We ran r²SCAN+rVV10 on La₅ScSe₆ (space group No. 12) and found that its imaginary dielectric function ε_2 (interband only) at 3 eV is 1.8 and its imaginary dielectric function ε_2 (interband only) at 5 eV is 7.0.
We ran r²SCAN on Zr₃TaN₂ (space group No. 63) and found that its imaginary dielectric function ε_2 (interband only) at 3 eV is 14 and its imaginary dielectric function ε_2 (interband only) at 5 eV is 7.2.
We ran r²SCAN on Pd₁₄SnSb (space group No. 123) and found that its imaginary dielectric function ε_2 (interband only) at 0.5 eV is 103, its imaginary dielectric function ε_2 (interband only) at 0.75 eV is 57, its imaginary dielectric function ε_2 (interband only) at 1 eV is 38, its imaginary dielectric function ε_2 (interband only) at 1.25 eV is 31, its imaginary dielectric function ε_2 (interband only) at 1.5 eV is 26 and its imaginary dielectric function ε_2 (interband only) at 2 eV is 18.
We ran r²SCAN on NbVSn (space group I4mm) and found that its imaginary dielectric function ε_2 (interband only) at 0.5 eV is 28, its imaginary dielectric function ε_2 (interband only) at 0.75 eV is 38, its imaginary dielectric function ε_2 (interband only) at 1 eV is 32, its imaginary dielectric function ε_2 (interband only) at 1.25 eV is 29, its imaginary dielectric function ε_2 (interband only) at 1.5 eV is 31 and its imaginary dielectric function ε_2 (interband only) at 2 eV is 27.
When Au₄In₃Si (space group No. 25) is calculated with r²SCAN, the imaginary dielectric function ε_2 (interband only) at 3 eV is 8.0 and the imaginary dielectric function ε_2 (interband only) at 5 eV is 3.9.
When SrTiPt2Al (space group I-4m2) is calculated with r²SCAN, the imaginary dielectric function ε_2 (interband only) at 3 eV is 11 and the imaginary dielectric function ε_2 (interband only) at 5 eV is 7.8.
We ran r²SCAN on Ba₃Pd₇Ga₂ (space group No. 166) and found that its imaginary dielectric function ε_2 (interband only) at 0.5 eV is 69, its imaginary dielectric function ε_2 (interband only) at 0.75 eV is 33, its imaginary dielectric function ε_2 (interband only) at 1 eV is 19, its imaginary dielectric function ε_2 (interband only) at 1.25 eV is 16, its imaginary dielectric function ε_2 (interband only) at 1.5 eV is 17 and its imaginary dielectric function ε_2 (interband only) at 2 eV is 16.
When Y₆As₂P₃Se (space group No. 12) is calculated with r²SCAN, the imaginary dielectric function ε_2 (interband only) at 3 eV is 8.8 and the imaginary dielectric function ε_2 (interband only) at 5 eV is 8.8.